Computed values

Crystal; Space group; Case; Theory; Remark; Result
SnO2 (P42/mnm) with H on 3.12% of the O sites (1.7×10²¹ cm⁻³); -; periodic array of neutral dopants, at the undoped r2SCAN lattice, no spin-orbit coupling; TASK on r2SCAN geometries; not checked against measurements; "shift of the valence band edge on doping (aligned at the host's cores) -0.079 eV; spectral weight kept by the valence band edge 94 %; share of the valence band edge on H 0.0 %; shift of the conduction band edge on doping (aligned at the host's cores) 0.261 eV; spectral weight kept by the conduction band edge 92 %; share of the conduction band edge on H 2.8 %"
V_O + F near the interface of a-HfO₂ on a-InGaZn₄O₇; -; 1.8 angstroms inside the InGaZn₄O₇ (amorphous) from interface 1; HSE; "one site in one model; a lower structure may be missing; not checked against measurements"; "passivation reaction energy (negative if exothermic) exchanging atoms with F2 molecules (Fermi level at mid-gap of amorphous InGaZn4O7) -2.34 eV; passivation reaction energy (negative if exothermic) from HF, releasing 1/2 H2 (Fermi level at mid-gap of amorphous InGaZn4O7) 0.57 eV"
dissociation step *cyclo[CH(SiI₂)CHCHCHCH] → *C5H5 + *SiI₂ on TiSi₂(021) (C49 phase, Si-terminated, axes a < c < b); -; -; harmonic transition-state theory on optB88-vdW//rev-vdW-DF2; the same calculation in rev-vdW-DF2 missed its lab check on barriers; "log10 of the forward rate constant in s⁻¹ (200 °C) 4.0; log10 of the forward rate constant in s⁻¹ (300 °C) 6.0; log10 of the forward rate constant in s⁻¹ (400 °C) 7.4"
aqueous Sn-O scission with the HF/H₃O⁺ pair as the etchant (Sn(OH)₃-OSn(OH)₃ cluster for SnO₂); -; pathway with the new ligand coordinating to the metal first, 3 additional explicit waters, preformed etchant complex at 1 mol/L; ωB97M-V/SMD//B3LYP-D4; "this method missed its lab check; the metal has fewer neighbors than in many solids, so may react far more easily than its film; the metal may hold too few waters; ωB97M-V's barriers on metals are below measured ones; forms with a further bridge, which can be much lower, were left out"; "gas-phase electronic part of the Gibbs energy barrier at 25 °C 30.6 kJ/mol; continuum solvation part of the Gibbs energy barrier at 25 °C 25.3 kJ/mol; zero-point part of the Gibbs energy barrier at 25 °C -7.4 kJ/mol; thermal enthalpy part of the Gibbs energy barrier at 25 °C 0.5 kJ/mol; entropic (-TΔS) part of the Gibbs energy barrier at 25 °C -2.3 kJ/mol"
Al1 N1; -; Sn-for-Al substitution (SnAl), charge +1, atom: Al with 4 N at 1.87 to 1.91 Å, 3.1 Å from the defect; PBEsol ΔSCF on r2SCAN geometries; such values missed their lab check, which had only other elements; core-level Al 2p binding-energy shift (relative to the perfect crystal) 0.50 eV
gas-phase reaction WBr5 → WBr4 + Br; -; -; PBE0-D3(BJ); "not checked against measurements; spin-orbit coupling is treated only roughly"; "reaction enthalpy at 298 K 197.9 kJ/mol; reaction entropy at 298 K and 1 bar 134 J/(mol K)"
the third transition state in the aqueous cleavage of the Si-Si bond of Si(OSiH3)3-SiH3 (a cluster model of silicon under its native oxide) by water; -; "3 further explicit waters, in pure water, associative path; at this point: Si-Si breaks and H transfer"; ωB97M-V/SMD//B3LYP-D4; -; "Si-Si Wiberg bond order (bond to the leaving group) 0.20; intrinsic atomic orbital charge on the central Si 1.88 e; intrinsic atomic orbital charge on the leaving Si -0.23 e"
gas-phase reaction AlMe2(NC4H8) → AlMe2 + NC4H8; -; NC4H8: pyrrolidino; a collision-limit estimate on CCSD(T)//PBE0-D3(BJ); not checked against measurements; "log10 of an upper bound on the high-pressure rate constant in s⁻¹ (200 °C) -24.7; log10 of an upper bound on the high-pressure rate constant in s⁻¹ (300 °C) -17.0; log10 of an upper bound on the high-pressure rate constant in s⁻¹ (400 °C) -11.6"
CHC(C)CH_ads on molybdenum (111); -; -; r2SCAN+rVV10//rev-vdW-DF2; the same calculation in rev-vdW-DF2 missed its lab check; formation energy (against CH4(g) and H2(g)) 3.84 eV
Ru; P6₃/mmc; migration of a substitutional Mn impurity atom into a neighboring V_Ru, migration path of 2.7 Å, initial-to-final site vector (1, 1, 0) in crystal coordinates; r2SCAN + a wind-force scattering model; "this method missed its lab check; the calculated sign isn't robust; its sign is often wrong in transition metals"; electron-wind coefficient K, the wind's effective charge times the resistivity (negative if pushed along the electron flow) (current along the jump) 20 μΩ cm
α-cristobalite SiO2(101) with 4.9 single silanols per nm²; -; "Hf atom (in C12H14Hf; bonded to 10 C, and to O of the surface) of the adsorbed product of the step O-Hf(MeCp)2(OMe)* + H → O-Hf(MeCp)2* + MeOH (earlier: Hf(MeCp)2Me(OMe) binds at O-H and loses Me as CH4), coverage 0.61 per nm²"; PBEsol ΔSCF on r2SCAN+rVV10 geometries; "its lab check passed, but had no case like this; its calibration, in a metal, may not carry over; the product may have lower forms; about the mean of a spin-split line; less sure for a transition metal in a compound"; core-level Hf 4f7/2 binding energy (from the vacuum level of the adsorbate-free surface, calibrated to one measured line) 20.64 eV
second transition state in the aqueous oxidation of the Ge-Ge bond of GeF3-GeH3 (a cluster model of germanium) by peracetic acid; -; "3 further explicit waters, etchant at 1 mol/L, multistep oxidation; at this point: H transfer"; ωB97M-V/SMD//B3LYP-D4; -; "intrinsic atomic orbital charge on the central Ge 1.01 e; intrinsic atomic orbital charge on the leaving Ge 0.83 e"